{"compound": "α-quartz SiO2", "space_group": "P3221", "system": "B on Si's site next to C on O's site, charge 0, spin 1/2, about C1 symmetry, nucleus: O with 1 B at 1.36 Å and 1 Si at 1.62 Å, 2.55 Å from the atom with the most spin", "method": "HSE06", "net p spin on the atom (in its PAW sphere) [electrons]": 0.014}